Calculated properties

intermetallic ScZrCo₂ (P4/mmm, #123)
functional: r2SCAN
reflectivity (450 nm): 51 %
reflectivity (550 nm): 47 %
reflectivity (633 nm): 45 %
reflectivity (650 nm): 45 %

intermetallic La₃Mg₂Co (Cmmm, #65)
functional: r2SCAN
La 5d partial density of states at the Fermi level per eV per La atom: 1.16
La 4f partial density of states at the Fermi level per eV per La atom: 0.12
Co 3d partial density of states at the Fermi level per eV per Co atom: 0.48